Calculated properties

amorphous indium magnesium zinc oxide (In:Mg:Zn = 3:1:2 in atomic ratio) with interstitial hydrogen, mean over sites by HSE06 (relaxed in HSE06) (remark: a learned potential made the glass; not checked against measurements; in r2SCAN it would probably ionise first at some sites) => lowest single-hop barrier (charge -1, H moves among the metals) 0.74 eV
interstitial F in amorphous In-Zn oxide (In:Zn = 5:1), mean over sites by HSE06 (remark: a learned potential made the glass; not checked against measurements; a lower hop is often missed; one hop doesn't show how mobile it is) => lowest single-hop barrier (charge -1, F moves to another place) 0.99 eV
Cl on O's site in amorphous In-Ga-Zn oxide (In:Ga:Zn = 3:2:1), mean over sites by r2SCAN (remark: a learned potential made the glass; not checked against measurements; a lower hop is often missed; one hop doesn't show how mobile it is; the sites that gave a value needn't be typical) => lowest single-hop barrier (charge +1, Cl moves to another place) 1.72 eV
V_O defect in amorphous In-Ga-Zn oxide, In/Ga/Zn = 2/1/3, mean over sites by r2SCAN (remark: a learned potential made the glass; not checked against measurements) => lowest single-hop barrier (charge +2, the vacancy moves) 0.57 eV
an O vacancy holding one H in amorphous In-Sn oxide (In:Sn = 1:1), mean over sites by DD-PBE0 (remark: a learned potential made the glass; not checked against measurements) => lowest single-hop barrier (charge +1, from H on metal to a hydroxyl) 0.84 eV
missing oxygen atom in an amorphous InGaZnO4 network quenched at 3 K/ps, mean over 3 sites with 1 In + 1 Ga + 1 Zn around the O site by HSE06 (remark: a learned potential made the glass; not checked against measurements) => lowest single-hop barrier (charge +2, the vacancy moves) 0.76 eV
O vacancy in amorphous Ga–Zn–O with a cation ratio Ga:Zn of 1:2, mean over 4 sites with 2 Ga + 2 Zn around the O site by HSE06 (remark: a learned potential made the glass; not checked against measurements) => lowest single-hop barrier (charge +2, the vacancy moves) 0.77 eV
interstitial Cl in amorphous In-Ga oxide (In:Ga = 2:1), mean over sites by HSE06 (relaxed in HSE06) (remark: a learned potential made the glass; not checked against measurements; a lower hop is often missed; one hop doesn't show how mobile it is; the sites that gave a value needn't be typical) => lowest single-hop barrier (charge -1, Cl moves to another place) 1.28 eV
interstitial O in amorphous In-Zn oxide (In:Zn = 1:3), mean over 4 sites with 2 In + 2 Zn around the defect's anion by HSE06 (remark: a learned potential made the glass; not checked against measurements; it may sooner change its charge at some sites; a lower hop is often missed) => lowest single-hop barrier (charge -2, the spare oxide ion moves on) 0.81 eV
F on O's site in amorphous In-Zn oxide (In:Zn = 1:2), mean over 5 sites with 1 In + 2 Zn around the defect's anion by HSE06 (remark: a learned potential made the glass; not checked against measurements; a lower hop is often missed; one hop doesn't show how mobile it is) => lowest single-hop barrier (charge +1, F moves to another place) 1.17 eV
interstitial H in amorphous In-Ga-Sn oxide (In:Ga:Sn = 1:1:1), mean over sites by HSE06 (remark: a learned potential made the glass; not checked against measurements; in r2SCAN it would probably ionise first at some sites) => lowest single-hop barrier (charge -1, H moves among the metals) 0.69 eV
interstitial O in non-crystalline Ga-Zn oxide of metal ratio Ga:Zn = 1:1, mean over sites by HSE06 (relaxed in HSE06) (remark: a learned potential made the glass; not checked against measurements; a lower hop is often missed) => lowest single-hop barrier (charge -2, the spare oxide ion moves on) 0.85 eV